r2SCAN+rVV10 run on Ti monovacancy in a free-standing TiS3 monolayer (remark: the same atoms are lower as another defect; such values missed their lab check) finished: trap level Et − Ev (0/−1) = 0.57 eV, trap depth Ec − Et (0/−1) = -0.05 eV, ε(0/-1) − E_vac = -5.02 eV
DD-RSH-CAM run on zinc-blende GeSi, Be on the Ge site (remark: may be too deep) finished: trap level Et − Ev (−1/−2) = 0.45 eV, trap depth Ec − Et (−1/−2) = 0.56 eV
hybrid DFT (HSE06) run on rhombohedral YOF, Mo interstitial (remark: a lower state may be missing; less sure for a partly filled d or f shell; the carriers may be the host's own; a charge may not be stable; the host's gap may be too narrow; this method missed its lab check) finished: trap level Et − Ev (+5/+4) = 1.03 eV, trap depth Ec − Et (+5/+4) = 5.60 eV
hybrid DFT (HSE06) run on beta-Si3N4, O interstitial, spin state with total moment 1 μB for defect charge -1 and 0 μB for defect charge -2 (remark: one charge is never the lowest (negative U)) finished: trap level Et − Ev (−1/−2) = 2.39 eV, trap depth Ec − Et (−1/−2) = 3.38 eV
r2SCAN+rVV10 run on Ta on Zr's site beside an adatom of H in free-standing monolayer 1T-ZrS2 (remark: depends on the cell's size; the carrier is lower when delocalised; the same atoms are lower as another defect; such values missed their lab check) finished: trap level Et − Ev (0/−1) = 1.74 eV, trap depth Ec − Et (0/−1) = -0.21 eV, ε(0/-1) − E_vac = -5.06 eV
hybrid DFT (HSE06) run on InGaZnO4 (P2/m), Ag on the Ga site, ordered-cation model, ground-state structure for each q (remark: not checked against measurements) finished: trap level Et − Ev (+1/0) = 0.32 eV, pressure coefficient of the energy separation from the VBM up to the (+1/0) level = -15 meV/GPa, pressure coefficient of the (+1/0) transition level relative to the conduction band, as depth below the CBM = 38 meV/GPa
DD-r2SCAN run on diamond cubic Si (Fd-3m), Mg on Si's site, net spin 3 μB at charge +1 and 2 μB at charge 0 (remark: the spin is unsure) finished: trap level Et − Ev (+1/0) = 0.19 eV, trap depth Ec − Et (+1/0) = 0.96 eV [experiment: Si (Fd-3m): defect level below the conduction band = 107.5 meV (for Mg, donor, optical ionisation energy), defect level below the conduction band = 0.11 eV (for Mg, donor)]
DD-RSH-CAM run on tetragonal PbTiO3 (P4mm), interstitial Cr (remark: a lower state may be missing; less sure for a partly filled d or f shell; this method missed its lab check) finished: trap level Et − Ev (+3/+2) = 1.08 eV, trap depth Ec − Et (+3/+2) = 2.80 eV, trap level Et − Ev (+2/+1) = 2.92 eV, trap depth Ec − Et (+2/+1) = 0.96 eV
G₀W₀@r2SCAN + r2SCAN relaxation energies run on cubic diamond (C), B interstitial (remark: a lower state may be missing; the guest may have taken a host atom's site; the host's gap may be too narrow; not converged with the cell's size; not checked against measurements) finished: trap level Et − Ev (+1/0) = 1.57 eV
DD-RSH-CAM run on tetragonal BaTiO3 (P4mm), Si on the Ba site (remark: the perfect host is probably unstable at 0 K) finished: trap level Et − Ev (+2/+1) = 3.61 eV, trap depth Ec − Et (+2/+1) = 0.75 eV, trap level Et − Ev (+1/0) = 3.89 eV, trap depth Ec − Et (+1/0) = 0.46 eV
hybrid DFT (HSE06) run on O_i in a-In-Ga-Zn-O (In:Ga:Zn = 2:3:1), averaged over sites (remark: a learned potential made the glass; not checked against measurements, and a related check on crystals missed) finished: trap level Et − Ev (0/−2) = 1.56 eV
r2SCAN+rVV10+SOC run on an adatom of Hf on free-standing monolayer 1T-PtSe2 (remark: an unsure charge correction; such values missed their lab check) finished: trap level Et − Ev (+2/+1) = -0.77 eV, trap depth Ec − Et (+2/+1) = 2.17 eV, ε(+2/+1) − E_vac = -6.53 eV